Computed values

With DFT (PBEsol), we obtain for α-caesium lead chloride a hole conductivity effective mass (directional harmonic mean) of 0.169 m0, a shear modulus (VRH average) of 10.17 GPa, a Young's modulus E in the Hill approximation of 26.91 GPa, a C11 of 59.89 GPa and a C12 of 8.15 GPa. In the lab, it shows a shear modulus of 5.67 GPa (cubic perovskite, single crystal, 323 K, isotropic Hill average from single-crystal elastic constants, ultrasonic pulse).

Calculations on Mo4WS10 (Cm, No. 8) (+3% equibiaxial strain in (100)) with PBE+D3(BJ) yield a hole conductivity effective mass (directional harmonic mean) of 0.682 m0, a strain energy of 15.13 meV/atom and a mean in-plane stress σ∥ (positive = tensile) of 4.533 GPa.

Calculations on AlScYN3 (Cmmm, No. 65) with DFT (PBE) (remark: doubtful: the gap is so narrow that the bands may be inverted) yield a hole conductivity effective mass (directional harmonic mean) of 0.366 m0.

Calculations on In3P2As (C2221, No. 20) with MS2 yield a hole conductivity effective mass (directional harmonic mean) of 0.099 m0.

With PW91, we obtain for Zn3MgO4 (Cm, No. 8) (+1.5% equibiaxial strain in (001)) a hole conductivity effective mass (directional harmonic mean) of 0.619 m0, a strain energy of 2.974 meV/atom and a mean in-plane stress σ∥ (positive = tensile) of 2.486 GPa.

Calculations on HgCuLiI4 (P222, No. 16) with mBJ yield a hole conductivity effective mass (directional harmonic mean) of 1.803 m0.

With DFT (PBE), we obtain for HfGeSi4N8 (Pm) (-2.4% biaxial strain in the (001) plane) (remark: doubtful) a hole conductivity effective mass (directional harmonic mean) of 1.271 m0.

Calculations on GeSi3O8 (P3, No. 143) (at a pressure of 6 GPa) with DFT (PBEsol) yield a hole conductivity effective mass (directional harmonic mean) of 1.809 m0.

Calculations on ZrSiO4 (I41/amd) (+1.5% biaxial strain in the (100) plane) with DFT (PBE) yield a hole conductivity effective mass (directional harmonic mean) of 2.439 m0, a strain energy of 7.281 meV/atom and a mean in-plane stress σ∥ (positive = tensile) of 6.851 GPa.

With PW91, we obtain for cubic perovskite barium zirconium oxide (remark: doubtful) a hole conductivity effective mass (directional harmonic mean) of 1.291 m0.

Calculations on HfBaSi3O9 (P-6c2, No. 188) (-0.8% equibiaxial strain in (0001)) with mBJ yield a hole conductivity effective mass (directional harmonic mean) of 3.711 m0.

Calculations on rutile hafnium(IV) oxide with DFT (PBE) yield a hole conductivity effective mass (directional harmonic mean) of 1.895 m0.

With DFT (r2SCAN), we obtain for GaNiLiCl6 (P-31c, No. 163) (remark: not the ground state) a hole conductivity effective mass (directional harmonic mean) of 2.294 m0 and a largest atomic spin magnetic moment of 1.613 μ_B.

With DFT (PBE), we obtain for Zr2N2O (P1, No. 1) (remark: doubtful) a hole conductivity effective mass (directional harmonic mean) of 0.957 m0.

Calculations on Zr2ScKO6 (Pmm2, No. 25) with DFT (r2SCAN) (remark: doubtful) yield a hole conductivity effective mass (directional harmonic mean) of 2.420 m0.

Calculations on NaAuC2N2 (R-3) with DFT (PBEsol) (remark: doubtful) yield a hole conductivity effective mass (directional harmonic mean) of 0.339 m0.

Calculations on Cd4SSe3 (Cm, No. 8) (ε_[010] = +1%, uniaxial) with RPBE yield a hole conductivity effective mass (directional harmonic mean) of 0.265 m0, a strain energy of 0.381 meV/atom and an applied uniaxial stress (σ > 0 for tension) of 0.405 GPa.

Calculations on boron nitride (Fmm2, No. 42) (ε_[010] = -2%, uniaxial) with rev-vdW-DF2 yield a hole conductivity effective mass (directional harmonic mean) of 0.920 m0, a strain energy of 0.528 meV/atom and an applied uniaxial stress (σ > 0 for tension) of -0.780 GPa.

Calculations on bromine(III) fluoride (Cmc21, No. 36) (+1% equibiaxial strain in (001)) with PBE+D3(BJ) yield a hole conductivity effective mass (directional harmonic mean) of 2.128 m0.

With DFT (PBE), we obtain for stannic sulfide (Fd-3m, No. 227) (ε_[111] = -1.6%, uniaxial) a hole conductivity effective mass (directional harmonic mean) of 0.768 m0.

Calculations on Ge3Se2S4 (P-1, No. 2) with r2SCAN+D3(BJ) (remark: doubtful) yield a hole conductivity effective mass (directional harmonic mean) of 0.805 m0.

Calculations on alpha-trisilicon tetranitride (P31c, No. 159) (+1% equibiaxial strain in (0001)) with GFN1-xTB (tight binding) yield a hole conductivity effective mass (directional harmonic mean) of 2.540 m0.

With WC, we obtain for silicon(IV) oxide (I-4m2, No. 119) (+1.5% (100) biaxial strain, out-of-plane dimension fixed) (remark: doubtful) a hole conductivity effective mass (directional harmonic mean) of 2.646 m0.

With rev-vdW-DF2, we obtain for ferroelectric orthorhombic zirconium(IV) oxide a hole conductivity effective mass (directional harmonic mean) of 1.922 m0.